monoclinic Rh$_{2}$CuAl$_{8}$(010) [C2/m], t$_{film}$ = 6.8 Å by PET-MAD-S 1.6 (machine-learned potential) → surface energy γ 1.2 J m⁻²
Ti7Rh [Immm], (100) surface, 7.7 Å film by DFT (PBEsol) → surface energy γ 2.1 J m⁻²
rhombohedral InGa$_{2}$AlO$_{6}$(11-20) [R-3], t$_{film}$ = 10.3 Å by r2SCAN meta-GGA → surface energy γ 1.4 J m⁻²
monoclinic V$_{4}$Rh(010) [C2/m], t$_{film}$ = 6.2 Å by r²SCAN+SOC (remark: doubtful: it includes the strain energy of another functional's geometry) → surface energy γ 2.8 J m⁻²
hexagonal CaZnSn(10-10) [P6$_{3}$mc], t$_{film}$ = 12.0 Å by PET-OMAD-S (machine-learned potential) → surface energy γ 1.2 J m⁻²
orthorhombic In$_{2}$AlSb$_{3}$(100) [Pmmn], t$_{film}$ = 7.5 Å by HSE06 hybrid DFT (remark: doubtful: it includes the strain energy of another functional's geometry) → surface energy γ 0.5 J m⁻²
tetragonal In$_{4}$GeS$_{3}$(100) [I4/mmm], t$_{film}$ = 13.9 Å by DFT (PBEsol) → surface energy γ 0.4 J m⁻²
Y4Ru2Ag [R-3m], (10-11) surface, 8.2 Å film by DFT (PBEsol) → surface energy γ 1.2 J m⁻²
orthorhombic LaScC(010) [Pmmn], t$_{film}$ = 18.3 Å by DFT (PBEsol) → surface energy γ 0.9 J m⁻²
tetragonal VSnO$_{4}$(110) [I4$_{1}$md], t$_{film}$ = 9.2 Å by DFT (PBEsol) (remark: doubtful) → surface energy γ 0.8 J m⁻²
tetragonal Mg$_{2}$TiAu$_{3}$(101) [P4/mmm], t$_{film}$ = 12.1 Å by DFT (PBEsol) → surface energy γ 1.4 J m⁻²
cubic Sc$_{6}$Si$_{2}$C(111) [Fm-3m], t$_{film}$ = 15.0 Å by r2SCAN meta-GGA → surface energy γ 1.3 J m⁻²
SrNiCu2 [R3m], (11-20) surface, 8.2 Å film by r2SCAN meta-GGA → surface energy γ 1.2 J m⁻²
VRh8 [I4/mmm], (100) surface, 8.0 Å film by WC (remark: doubtful: it includes the strain energy of another functional's geometry) → surface energy γ 2.9 J m⁻²
Ag2PdSn [P-6m2], (11-20) surface, 6.0 Å film by HSE06 hybrid DFT (remark: doubtful: it includes the strain energy of another functional's geometry) → surface energy γ 0.6 J m⁻²
zircon-type EuCrO$_{4}$(100), t$_{film}$ = 10.9 Å by r2SCAN meta-GGA → surface energy γ 0.5 J m⁻²
tetragonal TaNb$_{2}$W$_{3}$(110) [P4/mmm], t$_{film}$ = 9.1 Å by SevenNet-l3i5 (machine-learned potential) → surface energy γ 2.8 J m⁻²
tetragonal YRh$_{2}$GaSi(100) [P4/nmm], t$_{film}$ = 8.1 Å by DFT-LDA (remark: doubtful: it includes the strain energy of another functional's geometry) → surface energy γ 1.8 J m⁻²
Pd5Au2Zn2 [C2/m], (010) surface, 7.9 Å film by SG4 (remark: doubtful: it includes the strain energy of another functional's geometry) → surface energy γ 1.7 J m⁻²
V2AlC [R3m], (11-20) surface, 7.2 Å film by HSE06 hybrid DFT (remark: doubtful: it includes the strain energy of another functional's geometry) → surface energy γ 2.9 J m⁻²
L12 VPd$_{3}$(111), t$_{film}$ = 11.1 Å by optB86b-vdW (remark: doubtful: it includes the strain energy of another functional's geometry) → surface energy γ 1.9 J m⁻²
tetragonal WPtAu(100) [P4/nmm], t$_{film}$ = 4.2 Å by PET-OMat-S (machine-learned potential) → surface energy γ 2.0 J m⁻²
cubic ZrAu$_{2}$Ga(110) [Fm-3m], t$_{film}$ = 11.6 Å by DFT (PBEsol) → surface energy γ 1.2 J m⁻²
tetragonal Pt$_{7}$SnSb$_{2}$(100) [I4/mmm], t$_{film}$ = 5.9 Å by r2SCAN meta-GGA → surface energy γ 1.3 J m⁻²
tetragonal MgLaSn(100) [P4/nmm], t$_{film}$ = 4.6 Å by DFT (PBEsol) → surface energy γ 1.0 J m⁻²
FeCo3 [I4/mmm], (100) surface, 3.5 Å film by DFT (PBEsol) → surface energy γ 2.9 J m⁻²
tetragonal Mg$_{4}$ScZn$_{5}$(110) [P4/mmm], t$_{film}$ = 6.9 Å by HSE06 hybrid DFT (remark: doubtful: it includes the strain energy of another functional's geometry) → surface energy γ 0.9 J m⁻²
hexagonal titanium monosulphide (TiS) [P6$_{3}$/mmc], (11-20) slab, t$_{film}$ = 8.0 Å by HSE06 hybrid DFT (remark: doubtful: it includes the strain energy of another functional's geometry) → surface energy γ 1.2 J m⁻²
BaGeOsO6 [P312], (11-20) surface, 7.7 Å film by r²SCAN+rVV10 (remark: doubtful: it includes the strain energy of another functional's geometry) → surface energy γ 0.7 J m⁻²
LaBiO2Te [I4mm], (100) surface, 4.0 Å film by HSE06 hybrid DFT → surface energy γ 0.5 J m⁻²
tetragonal magnesium telluride (MgTe) [P4$_{2}$/mnm], (100) slab, t$_{film}$ = 15.5 Å by HSEsol (remark: doubtful: it includes the strain energy of another functional's geometry) → surface energy γ 0.2 J m⁻²
TiPd7 [I4/mmm], (100) surface, 5.8 Å film by MEAM (force field) → surface energy γ 2.1 J m⁻²